Compound  Symmetry  System  Method  Remark  Result
Tm2MgS4  Fd-3m  -  r²SCAN  -  formation energy -2.21 eV/atom
Al2GeS  Pna21  -  HSE06  -  volume 22.0 Å³/atom
MgCdSi2As4  I-4  -  r²SCAN  -  shear modulus 34 GPa; Young's modulus 86 GPa
Sr23MgHf4O32  Cmmm  (001) slab  r²SCAN  -  surface energy 0.64 J/m2
LiAg3Au3  Cmmm  (151) surface  r²SCAN  -  surface energy 0.95 J/m2
Cs8Hg7MnH8F48  Cm  (110) slab  r²SCAN  perhaps lowered by a distortion  surface energy 0.20 J/m2
Co2FeGa  Fm-3m  (210) surface  r²SCAN  -  work function 4.28 eV
Bi4GeSe7  P-3m1  (10-13) slab  r2SCAN+D4  -  surface energy 0.41 J/m2
Sr3Bi2Se6  R-3m  -  r2SCAN+rVV10  -  barrier to sliding 2.98 meV/Å²
Y5AsTe4  R-3m  (10-110) slab  r²SCAN  on (1 0 −1 10), with the saddle 0.13 eV below the gas  barrier to splitting gaseous H2O in r2SCAN 0.00 eV
ordered Hf0.875Zr0.125O2  P-1  Se(Zr) center  the study of a defect in HSE06 (with r2SCAN's lattice and size correction)  -  defect's donor level by HSE06, below the conduction-band bottom 4.68 eV; defect's acceptor level by HSE06, above the valence-band top 3.78 eV; defect's deepest level by HSE06, from the nearer band edge 1.84 eV
SrZnO2  Pnma  interstitial Mg  r²SCAN  with one Zn atom pushed out of its site  voltage for one added Mg atom -0.70 V; volume that one added Mg atom takes up 24.9 Å³
Ga2AsSe  P4/mmm  -  r²SCAN  -  bulk modulus 77 GPa
Mo5AlGe2  I4/mcm  -  r²SCAN  -  formation energy -0.15 eV/atom
Cu3SiO4  I-42m  (101) slab  r2SCAN+U  -  surface energy 0.76 J/m2
Hf5IrAl2  I4/mcm  -  r²SCAN  -  mean surface energy of the equilibrium shape 1.907 J/m²; share of the equilibrium shape on its main form of face 27 %; flatness of the equilibrium shape 1; elongation of the equilibrium shape 1.01; sphericity of the equilibrium shape 0.98; formation energy of a 5 nm particle -0.164 eV per atom
NaLi2AsO4  Pmn21  (010) slab  band alignment (HSE06, as a correction to r2SCAN+rVV10)  -  limiting barrier from InP by HSE06 2.04 eV; barrier for holes from InP by HSE06 at the most stable face 2.04 eV; barrier for electrons from InP by HSE06 at the most stable face 2.73 eV
Ag3NiO6  P2/m  -  r²SCAN  -  bulk modulus 152 GPa
Hf6CoGa2  P-62m  -  r²SCAN  the magnetic order is undecided  largest atomic moment 0.08 μB; size of the spin polarisation at Fermi level 13 %
Co2Al  P-3m1  (10-10) slab  r²SCAN  -  surface energy 2.46 J/m2
Li3Ba2MgSb4  P-4m2  (112) slab  RPBE  -  adsorption energy of H by RPBE -0.081 eV; adsorption energy of CO by RPBE -0.30 eV; adsorption energy of H less that of CO by RPBE 0.22 eV
Cs6OCl4  R-3c  (12-32) slab  r2SCAN+rVV10  -  surface energy 0.26 J/m2
ordered AlTe0.5S2.5  P1  -  an optimally tuned hybrid (PBE-based)  -  tuned share of exact exchange at short range 38.9 %; spread of the Wannier function that it's tuned on 1.98 Å²
Ti2NbC3  Pnma  dilute Se solute  r²SCAN  -  heat of solution of Se on C's site 0.89 eV; heat of solution of Se on C's site at saturation 2.45 eV; change of volume by one atom of Se on C's site 13.4 Å³